Simulation summary

At the HSE06 level, Co on Ti's site in anatase TiO2 (space group I41/amd) (charge +2, spin 3/2, about C1 symmetry, nucleus: Co with 6 O at 1.76 to 1.93 Å, part of the defect and with the most spin) (remark: transition-metal guests' couplings missed their lab check; a lower, rearranged state exists; the orbital term is left out, and may be large) shows a ⁵⁹Co HFC principal value Aii of least magnitude of -3.83 MHz, an intermediate-magnitude principal value of the ⁵⁹Co hyperfine tensor of -52.9 MHz, a ⁵⁹Co principal hyperfine coupling constant of largest magnitude of -168 MHz and a ⁵⁹Co isotropic HFC constant (core-electron contribution) of -80.8 MHz.